First-principles data

formula; symmetry; system; observed; method; result
Ce3Co2Zn2; C2/m, No. 12; at 3 GPa; -; PET-OMat-S (machine-learned potential); atomic volume 19.8 A^3/atom
PdPtNiTe6; P312, No. 149; -; -; MS-B86bl; theoretical bandgap energy 0.00 eV
ordered Al0.5In0.5S; R-3m, No. 166; constrained to the ScInS2 lattice; -; PET-MAD-S 1.6 (machine-learned potential); "C44 20.03 GPa; isotropic Poisson ratio (VRH) 0.238; speed of sound (longitudinal, polycrystalline) 4.310 km s⁻¹; transverse sound velocity vt of the polycrystalline aggregate 2.527 km s⁻¹; θD^el 293.6 K"
HfMnCoPt; Pmmm, No. 47; -0.5% biaxial strain parallel to (001); -; MACE-MPA-0 (machine-learned potential); "strain energy per atom 0.640 meV per atom; average in-plane stress (tensile positive) -1.394 GPa"
SnAs4Se7; P-3m1, No. 164; -; -; rev-vdW-DF2; incompressibility 44 GPa
NiSi; C2/c, No. 15; -; NiSi (Pnma): formation enthalpy -89.6 kJ/mol (298 K); DFT (PBEsol); E_f -0.42 eV per atom
Ba3IrO5; Immm, No. 71; -; -; MACE-MPA-0 (machine-learned potential); E_f -2.15 eV per atom
La4PtSeS2; Imma, No. 74; ordered, space group Imma, 46% unlike pairs; -; r2SCAN+SOC; density of states N(E) averaged over approximately EF ± 0.4 eV 0.649 states/eV per atom